At the r²SCAN+rVV10//rev-vdW-DF2 level, the reaction CH3NCCH* → CH2NCCH* + H* on Al/Co-terminated CoAl(110) (remark: not checked against measurements; the slab's lower magnetic state isn't used) shows a reaction energy (each species adsorbed separately) of -0.31 eV. According to r²SCAN+rVV10//rev-vdW-DF2, the surface reaction CCHC(C)CH(C)O_ads → CCHC(C)CHC_ads + O_ads on single-crystal Ru(101̄1) (remark: not checked against measurements) has a reaction energy (each species adsorbed separately) of -1.80 eV. At the r²SCAN+rVV10//rev-vdW-DF2 level, the elementary step SiBr₂Cl₂* + * → SiBrCl₂* + Br* on C54-TiSi₂(111) with Si termination (remark: not checked against measurements) shows a reaction energy (each species adsorbed separately) of -0.84 eV. At the rev-vdW-DF2//r²SCAN+rVV10 level, the reaction HfCpCl3 → Hf(C5H5)Cl2* + Cl* (HfCpCl3 = trichloro(cyclopentadienyl)hafnium) on clean (111) surface of platinum (cell footprint 1.07 nm²) (remark: not checked against measurements; its electronic state is in doubt) shows a reaction energy (from the separated reactants to the adsorbed products) of -1.56 eV. At the r²SCAN+rVV10//rev-vdW-DF2 level, the dissociation of SiIOC(CH₃)(CHC(CH₃)(O))* into acac* and SiI* on Ru/Si-terminated RuSi(110) (CsCl structure) (acac: acetylacetonate) (remark: not checked against measurements) shows a reaction energy (each species adsorbed separately) of 0.59 eV. According to rev-vdW-DF2, SiF₂N(CH₃)₂* → N(CH₃)₂* + SiF₂* on Si-terminated PtSi(011) (lattice parameters b < a < c) (remark: not checked against measurements) has a reaction energy (each species adsorbed separately) of 0.23 eV. At the rev-vdW-DF2//r²SCAN+rVV10 level, the reaction [C2H5S]* + Hf(NMe2)4 → NMe2* + [C2H5S]Hf(NMe2)3 (Hf(NMe2)4 = tetrakis(dimethylamido)hafnium) at a full inhibitor layer of ethanethiol (bound by EtSH + OH* → C2H5S* + H2O; 3.3 per nm²) on amorphous HfO2 with 6.7 OH per nm² (1.19 nm² cell) (remark: not checked against measurements; one patch of a glass that a learned potential made) shows a reaction energy (from the separated reactants to the separated products) of 0.17 eV. According to r²SCAN+rVV10, the reaction Si-N + H2 → Si-H + H-N of one molecule with one Si-N bond in amorphous Si2N2O (at one 1.88 Å bond picked for a low transition state and for a low product, with the attacked Si bonded to 4 N, and the leaving N to 3 Si at angles of 89° and 156° to the bond) (remark: this method missed its lab check on reaction energies; a learned potential made the glass) has a reaction energy (from the free gas and the empty glass, negative if favourable) of -0.72 eV.